{"compound": "Co2Sn3Pb", "space_group": "Fmm2", "system": "at 2 GPa", "method": "r²SCAN+SOC", "density of states N(E) averaged over approximately E_F ± 0.2 eV [states/eV per atom]": 0.485}